First-principles data

Task: estimate the mBEEF result for a (110)-oriented tetragonal MnIr2Al3 surface in P4/mmm, #123 (8.3 Å thick layer) (remark: doubtful: it includes the strain energy of another functional's geometry).
Answer: γ_surf 2.08 J m⁻²

Task: estimate the r²SCAN+rVV10 result for a (0001)-oriented trigonal Co2Ni3Cu surface in P-3m1, #164 (12.1 Å thick layer).
Answer: net magnetic moment μ 0.95 μ_B/atom

Q: What does HSE06 give for a substitutional Sb impurity at the As site (Sb_As) in orthorhombic Sc4AsTe3 in Cmmm, #65 (site fraction 1/4)?
A: The substitutional energy is 1.08 eV.

Q: What does AM05 give for neutral Zr on the Ge site (Zr_Ge) in orthorhombic ZrGe2Si3N8 in Imm2, #44 (28-atom supercell, elemental reference states) (remark: doubtful: it includes the strain energy of another functional's geometry)?
A: The formation enthalpy is -2.01 eV.